Simulation summary

AM05 gives orthorhombic Sr-Mg-Pt-Sn compound SrMg2PtSn (Fmm2) a density of states within about 0.4 eV of the Fermi level of 0.522 states/eV per atom.
LDA gives monoclinic NiSbAs (P21/c) a density of states within about 0.4 eV of the Fermi level of 0.409 states/eV per atom.
GGA-PBEsol predicts that monoclinic LaHgHfAs3 (lanthanum mercury hafnium arsenide) (P21/m) has a density of states within about 0.4 eV of the Fermi level of 0.294 states/eV per atom, a shear modulus (Hill average) of 38.76 GPa, a Young's modulus (Hill average) of 99.19 GPa, a highest zone-centre vibration of the computed cell of 217.8 cm⁻¹, a Poisson's ratio (Hill average) of 0.280 and a longitudinal speed of sound in a polycrystal of 3.707 km/s.
AM05 predicts that tetragonal BaMn2Sb2O (P4/mmm) has a density of states within about 0.4 eV of the Fermi level of 0.631 states/eV per atom and a largest spin moment on one atom of 3.205 μB.
GGA-PBEsol gives tetragonal Co4Ni4AsP3 (I4mm) (remark: doubtful: the average over energy may be far from the value at the Fermi level itself, and can even change the other way) a density of states within about 0.4 eV of the Fermi level of 0.397 states/eV per atom.
HSE predicts that orthorhombic La-Rh-Ga compound LaRhGa (Amm2) has a density of states within about 0.4 eV of the Fermi level of 0.562 states/eV per atom.
GGA-PBEsol gives hexagonal CdTa3B8 (cadmium tantalum boride) (P6/mmm) a density of states within about 0.4 eV of the Fermi level of 0.265 states/eV per atom.
GGA-PBEsol predicts that CaPtBi2 (P-6m2) has a density of states within about 0.4 eV of the Fermi level of 0.567 states/eV per atom and a highest zone-centre vibration of the computed cell of 140.8 cm⁻¹.
GGA-PBEsol predicts that orthorhombic Mo-Co-Pt compound Mo2CoPt5 (Amm2) has a density of states within about 0.4 eV of the Fermi level of 0.950 states/eV per atom, a spin polarisation near the Fermi level of -15.14 %, a shear modulus (Hill average) of 107.0 GPa, a Young's modulus (Hill average) of 285.6 GPa, a highest zone-centre vibration of the computed cell of 218.8 cm⁻¹ and a largest spin moment on one atom of 0.897 μB.
vdW-DF2 predicts that trigonal TaNb2N3 (tantalum niobium nitride) (P31m) (at the lattice parameters of TaW2N3) has a density of states within about 0.4 eV of the Fermi level of 0.382 states/eV per atom.
SCAN+rVV10 predicts that monoclinic Ti-Mo-W-Al compound Ti4MoWAl6 (C2/m) (uniaxial [010] strain of +1.6%, laterally clamped) has a density of states within about 0.4 eV of the Fermi level of 0.581 states/eV per atom.
rVV10 gives monoclinic Cd3In3Bi3SeS2 (Cm) a density of states within about 0.4 eV of the Fermi level of 0.115 states/eV per atom.
BEEF-vdW gives tetragonal La4Sn3PbO4 (lanthanum tin lead oxide) (I4mm) (remark: doubtful) a density of states within about 0.4 eV of the Fermi level of 0.327 states/eV per atom.
r²SCAN predicts that orthorhombic Sr4NiPtCu2P4 (Imm2) (remark: doubtful) has a density of states within about 0.4 eV of the Fermi level of 0.299 states/eV per atom.
LDA gives tetragonal V4Si3GeS4 (I-42m) a density of states within about 0.4 eV of the Fermi level of 0.671 states/eV per atom.
GGA-PBEsol gives cubic Zr-Co-Cu compound ZrCo4Cu (F-43m) a density of states within about 0.4 eV of the Fermi level of 1.222 states/eV per atom, a spin polarisation near the Fermi level of -56.16 %, a shear modulus (Hill average) of 70.69 GPa, a Young's modulus (Hill average) of 188.3 GPa, an elastic constant C11 of 267.5 GPa and an elastic constant C12 of 146.1 GPa.